DFT results

Pb<sub>2</sub>B<sub>2</sub>O<sub>5</sub> [P1, triclinic] was studied in r²SCAN, where its largest squared electromechanical coupling factor for thickness-shear vibration equals 3.8 %, its maximum e<sub>31</sub>,f equals 0.60 C m⁻² and its max. energy harvesting FoM equals 2.9 GPa.

Within r2SCAN+rVV10 and HSE06, C<sub>13</sub>H<sub>14</sub>Cl<sub>2</sub>CoN<sub>2</sub> [Imm2, orthorhombic] is found to have a largest squared electromechanical coupling factor for thickness-shear vibration of 2.8 %, a maximum e<sub>31</sub>,f of 0.07 C m⁻² and a max. energy harvesting FoM of 0.13 GPa.

Within r2SCAN+rVV10 and r2SCAN, cinnabar-type HgSe [P3<sub>2</sub>21, trigonal] is found to have a largest squared electromechanical coupling factor for thickness-shear vibration of 12.3 %, a maximum e<sub>31</sub>,f of 0.86 C m⁻² and a max. energy harvesting FoM of 4.1 GPa.

Within r2SCAN+rVV10 and r2SCAN, BaS3 [P-421m] is found to have a largest squared electromechanical coupling factor for thickness-shear vibration of 2.7 %, a maximum e<sub>31</sub>,f of 0.37 C m⁻² and a max. energy harvesting FoM of 1.5 GPa.